DFT results

crystal  system  functional  remark  energy barrier for interlayer sliding [meV per unit cell]  areal sliding energy barrier [meV Å⁻²]
bilayer α-In2Se3 (tetrahedral sides facing away from each other) sliding from AbBcA BaCcB to AbBcA CbAaC stacking  ε_biaxial = +4%, registry given bottom first, anions in caps  rev-vdW-DF2  not checked against measurements; rough, as the gap is nearly or fully closed; sensitive to the choice of valence shells; a change to the β form may be easier than sliding  31.06  2.015